Simulation summary

optB88-vdW predicts that hcp Ta [P63/mmc] has a calculated band gap of 0.00 eV. Experiment gives Ta (Im-3m) a band gap of 0 eV (a metal, no gap).
revPBE0 gives C8H6N2O2Se4 [P-1] a calculated band gap of 1.98 eV.